transition-state theory on RPBE//r²SCAN+rVV10 predicts that the reaction SiH4 → SiH3* + H* (dissociative adsorption) on bare monoclinic HfO2(-111) (1.31 nm² cell) (remark: r2SCAN+rVV10 missed its lab check on barriers; a higher saddle may lie on the way) has a log10 of the barrier-crossing rate in s⁻¹ per vacant site from the gas phase at 300 °C and 1 Torr of -2.9 and a log10 of the barrier-crossing rate in s⁻¹ per vacant site from the gas phase at 400 °C and 1 Torr of -2.2. r²SCAN predicts that the complex formed by C at the Al position and an O monovacancy in sapphire (Al2O3) (spin magnetic moments of 0 and 1 μB in charge states +1 and 0, respectively, metastable in charge state 0) (remark: one charge is never the lowest (negative U); such values missed their lab check) has an emission linewidth at 0 K for electron capture by the +1 charge state of 0.82 eV and an emission FWHM at 0 K for hole capture in charge state 0 of 0.81 eV. RPBE//rev-vdW-DF2 predicts that NH2 on Cp-precovered Ir(111) (1.9 Cp/nm²) (lateral cell area: 1.61 nm²) (remark: the same calculation in rev-vdW-DF2 missed its lab check on clean surfaces; the layer rearranges into a lower form than its reference) has a ΔE_form (ref. NH3(g) and H2(g)) of 0.40 eV. LAK on r²SCAN geometries predicts that an O atom (bonded to 2 In and 1 Ga; 3.44 Å from the defect) at an O vacancy holding one H (charge +1; as H on metal; the missing O was bonded to 2 In, 1 Ga and 1 Zn; nearest metals In at 2.0 Å, In at 2.1 Å, Ga at 2.7 Å, Zn at 2.9 Å and Zn at 3.0 Å) in In-Ga-Zn oxide (amorphous, 3:2:1 metal atomic ratio) (remark: such values missed their lab check; a learned potential made the glass) has a C_Q (e²qQ/h) of ¹⁷O of 3.65 MHz. HSE06//r²SCAN+rVV10 gives the reaction O(surface) + 1/2 S2(g) → S(surface) + 1/2 O2(g) on initially bare α-quartz SiO2(0001), closed by siloxane bridges, after replacing 0.7 O per nm² by S (A = 1.44 nm² per surface cell) (remark: not checked against measurements) a mean energy of reaction for building up this coverage from zero of 3.34 eV. r²SCAN with semicore states predicts that an O atom (bonded to 2 Ga and 1 Zn at 1.85 to 2.04 Å) in In-Ga-Zn oxide (amorphous, 1:3:2 metal atomic ratio) (defect-free quenched configuration #6) (remark: such values missed their lab check; a learned potential made the glass) has a C_Q (e²qQ/h) of ¹⁷O of 5.67 MHz. r²SCAN predicts that an In atom (bonded to 6 O; 3.91 Å from the defect) at interstitial H (charge +1; as a hydroxyl; nearest metals Ga at 2.3 Å, In at 2.4 Å, Ga at 2.6 Å, In at 3.0 Å and In at 3.4 Å) in non-crystalline In-Ga oxide of metal composition In:Ga = 2:1 (remark: such values missed their lab check, which had only other elements; a learned potential made the glass; the sign means little, as η is near 1) has a ¹¹⁵In nuclear quadrupole coupling constant (C_Q) of -146 MHz and a ηQ of 0.99. r²SCAN+rVV10 gives Rh at the Mo position in 2H-MoSe2 a net atomic charge of Rh from Bader analysis, defect charge state 0 of 0.18 e and a net atomic charge of Rh from Bader analysis, defect charge state -1 of 0.11 e. G0W0@ωB97X-D3(BJ)//ωB97X-D3(BJ) gives gaseous AlMe(NHtBu) (name: (tert-butylamido)(methyl)aluminium) (remark: not checked against measurements) a binding energy of occupied level 7, counted from the highest, with levels of like energy grouped of 12.9 eV, a binding energy of occupied level 8, counted from the highest, with levels of like energy grouped of 13.2 eV, a binding energy of occupied level 9, counted from the highest, with levels of like energy grouped of 13.8 eV, a binding energy of occupied level 10, counted from the highest, with levels of like energy grouped of 14.4 eV, a binding energy of occupied level 11, counted from the highest, with levels of like energy grouped of 15.3 eV and a binding energy of occupied level 12, counted from the highest, with levels of like energy grouped of 15.5 eV. r²SCAN+rVV10 gives a free-standing (001) film of 10 cation layers cut from rutile (P42/mnm) GeO2 (2×2 cell, with 8 H2O taken up on each face per 78 Å² cell) (remark: not checked against measurements; sensitive to the arrangement of H) an absolute vacuum-level difference between the two surfaces of 0.00 eV and an ionisation potential shift relative to the clean slab (measured from the bulk valence band maximum, averaged over the two faces) of -0.85 eV. HSE gives the complex formed by Al at the Mg position and a Mg monovacancy in MgO (space group Fm-3m, No. 225) (lowest formation energy configuration for each q) (remark: the supercell may bias an open shell's anisotropy; not checked against measurements) a lowest principal value of the defect elastic dipole, q = +1, Fermi energy at the valence-band maximum (expansion positive) of -3.7 eV, an intermediate principal value of the elastic dipole tensor (positive = expansive) for charge state +1, Fermi level at the VBM of -2.3 eV and a largest elastic dipole eigenvalue at charge +1, Fermi energy at the valence-band maximum (positive if the lattice expands) of -0.1 eV. G0W0@ωB97X-D3(BJ)//ωB97X-D3(BJ) predicts that gaseous AlCl(PH3) (name: chloro(phosphine)aluminium) (remark: not checked against measurements) has a binding energy of occupied level 8, counted from the highest, with levels of like energy grouped of 21.4 eV and a binding energy of occupied level 9, counted from the highest, with levels of like energy grouped of 24.1 eV.